According to PBEsol, fluorite-type NiSi2 has an elastic constant C44 of 75.62 GPa.
According to LDA, CuBiF4 (R-3m, rhombohedral) has a mean electron effective mass of 0.91 m_e.
According to optB88-vdW, HfMoP (P-62m, hexagonal) has a density of states at the Fermi level of 0.389 states/eV per atom.
At the r2SCAN+D3(BJ) level, Rb (Im-3m, cubic) ([001] axis strained uniaxially by +1%) shows a calculated band gap of 0.00 eV. Experimentally, unstrained Rb (Im-3m) has a band gap of 0 eV (a metal, no gap).